DFT results

Q: What does vdW-DF2 give for rhombohedral InScN2 (space group R-3m)?
A: The calculated bandgap is 1.93 eV.

Task: estimate the GGA-PBEsol result for orthorhombic Sn2Cr (space group Fddd) (remark: not the ground state).
Answer: calculated bandgap 0.00 eV

Q: What does rSCAN give for hexagonal Cd2MgSe3 (space group P63mc)?
A: The calculated bandgap is 1.46 eV.

Task: estimate the GGA-PBEsol result for cubic Co2ZnS4 (space group Fd-3m) (+3% uniaxial strain along [001], other dimensions held) (remark: doubtful: the k-points may have missed a band edge, or a crossing of bands).
Answer: calculated bandgap 0.49 eV

Task: estimate the GW (G₀W₀@PBE) result for trigonal ZrPbN2 (space group P3m1).
Answer: calculated bandgap 1.57 eV

Task: estimate the WC result for monoclinic Al6P5As (space group Pm).
Answer: calculated bandgap 1.26 eV

Task: estimate the AM05 result for rhombohedral Au4SrCTe (space group R3m).
Answer: calculated bandgap 0.00 eV

Task: estimate the HSE03 result for InGaO3 (space group Cm) (-3.6% uniaxial strain along [010]).
Answer: calculated bandgap 2.58 eV
Experiment gives unstrained InGaO3 (β-Ga2O3 type, C2/m) a band gap of 3.3 eV (approximate).